Simulation summary

Bi25FeO40 in P23 / r2SCAN+U / on-site magnetic moment m_Fe: 3.77 μ_B
BaMnRuP2 in #119 / r²SCAN / on-site magnetic moment m_Mn: 2.84 μ_B / on-site magnetic moment m_Ru: -0.30 μ_B / on-site magnetic moment m_P: -0.09 μ_B
PbEu2I6 in #166 / r2SCAN+rVV10 / on-site magnetic moment m_Eu: 6.93 μ_B
CsZnNpS3 in #63 / r2SCAN+rVV10 / on-site magnetic moment m_Np: 3.65 μ_B
MnNi5Zn6 in Immm / r²SCAN / on-site magnetic moment m_Mn: 3.67 μ_B
Sc6PdGe2 in #189 / r²SCAN / on-site magnetic moment m_Pd: 0.09 μ_B / on-site magnetic moment m_Ge: -0.06 μ_B
Y2Co14Ga3 in R3m / r²SCAN / on-site magnetic moment m_Ga: -0.05 μ_B
RbNiCrCl6 in P312 / r2SCAN+U+rVV10 / on-site magnetic moment m_Ni: -1.67 μ_B / on-site magnetic moment m_Cr: 2.74 μ_B / on-site magnetic moment m_Cl: -0.06 μ_B
Ce3Ni2Ga2 in #57 / r²SCAN / on-site magnetic moment m_Ni: -0.05 μ_B
TlAg2F6 in #14 / r²SCAN / on-site magnetic moment m_Ag: 0.33 μ_B
RhPd6Ag in #12 / r²SCAN / on-site magnetic moment m_Rh: 1.38 μ_B
Ce2Y3PuS6 in #12 / r²SCAN / on-site magnetic moment m_Ce: 1.00 μ_B / on-site magnetic moment m_Pu: 5.07 μ_B